According to PBEsol on HSE06 geometries, a regular Si-Si bond with added 2 H (charge 0; 0.6 Å into the Si from the interface; nearest its centre are Si at 1.4 Å, O at 1.5 Å and O at 1.6 Å) in a stack of Si(001) with an overlayer of SiO2 (model 3) (remark: atoms' shifts narrowly missed their lab check; one small model of the interface; atoms move off their sites; a lower structure may be missing) has a defect-induced initial-state Si 2p CLS of a single atom at 3.1 Å from the centre of the defect of -0.52 eV, a defect-induced initial-state Si 2p CLS of a single atom at 3.2 Å from the centre of the defect of 0.00 eV, a defect-induced initial-state Si 2p binding-energy shift for one atom 3.6 Å from the defect center (lower-valued of 2 site types at that distance) of 0.11 eV, a defect-induced initial-state Si 2p binding-energy shift for one atom 3.6 Å from the defect center (higher-valued of 2 site types at that distance) of 0.55 eV, a defect-induced initial-state Si 2p binding-energy shift for one atom 3.9 Å from the defect center (lower-valued of 2 site types at that distance) of -0.04 eV and a defect-induced initial-state Si 2p binding-energy shift for one atom 3.9 Å from the defect center (higher-valued of 2 site types at that distance) of 0.17 eV.